Calculated properties

[DFT-PBEsol] LaKF₄ in P4/mmm: calculated density = 4.181 g/cm³, average nearest-neighbor distance ⟨dNN⟩ = 2.463 Å, lattice parameter a = 4.049 Å, cell length c = 6.153 Å, average of the 8 shortest interatomic distances from the K site = 2.676 Å